DFT results

Ti3SrBa2O9 (space group P4/mmm); GGA-PBE; calculated lowest direct bandgap 1.941 eV
cubic CsPbBr3 (space group Pm-3m); GGA-PBEsol; calculated bandgap 1.42 eV
GaBNAs (space group P-6m2); PBE+D3(BJ); formation energy from the elements 0.16 eV/atom
Sn2CuAu (space group Pmma); GGA-PBE; formation energy from the elements -0.09 eV/atom
Ti2BaSrO6 (space group Pmm2); SCAN (remark: doubtful: it includes the strain energy of another functional's geometry); formation energy from the elements -3.48 eV/atom
Ag5Hg (space group P3m1); GGA-PBEsol; calculated bandgap 0.00 eV
indium monoselenide, isolated sheet, uniaxial strain of +2.4% in the sheet plane, transverse to the shortest primitive vector, no Poisson relaxation; GGA-PBE; strain-induced change in total energy 2.599 meV atom⁻¹; in-plane uniaxial stress (+ tensile, − compressive) 1.161 N/m
ZnCd2MgO4 (space group P3m1), biaxial ε∥ = -0.5%, (11-20) plane; GGA-PBE; average electron effective mass 0.11 m₀
Ni3Ag2SbO8 (space group R-3m); GGA-PBEsol; theoretical density 6.732 g/cm³; average nearest-neighbor distance 1.991 angstrom; lattice parameter along the a axis 5.976 angstrom; unit cell dimension c 15.35 angstrom; mean Ag-site bond distance (CN = 4) 2.166 angstrom
Ta4GeC3 (space group P-43m); GGA-PBEsol; average volume per atom 15.9 A^3/atom
Mn2ScSb2 (space group P-3m1), biaxial ε∥ = -2.4%, (0001) plane; GGA-PBEsol; lattice parameter along the a axis 4.158 angstrom; unit cell dimension c 6.942 angstrom; theoretical density 6.365 g/cm³; average nearest-neighbor distance 2.649 angstrom; minimum distance from Sc to its nearest neighbors 2.910 angstrom; longest Sc–neighbour distance in the first coordination sphere 2.910 angstrom
TaHfC2 (space group R-3m); GGA-PBEsol (remark: doubtful: it includes the strain energy of another functional's geometry); formation energy from the elements -0.87 eV/atom